* GaAs (gallium arsenide) in F-43m, ordered alloy with C on 1 of 8 Ga sites, modeled as electrically neutral Ga7CAs8 in a F-43m cell: r2SCAN (remark: good to about 1 Å³) volume change per C atom (from the pure host) -18.6 Å³